DFT results

Crystal, System, Method, Remark, Harmonic wavenumber (intensity-weighted mean) [cm-1]
"hydroxylated α-cristobalite SiO2(101) (single silanols, 4.9 OH/nm²)", "band of the antisymmetric C-H stretch of CH3 bonded to C (4 modes per cell) at the reacting site after the step O-H* + Ru(EtCp)(dmpd) → O-Ru(dmpd)* + EtCpH (dmpd = 2,4-dimethylpentadienyl), 1.6 nm² surface cell", rev-vdW-DF2, such values missed their lab check in r2SCAN+rVV10; the product may have lower forms, 2999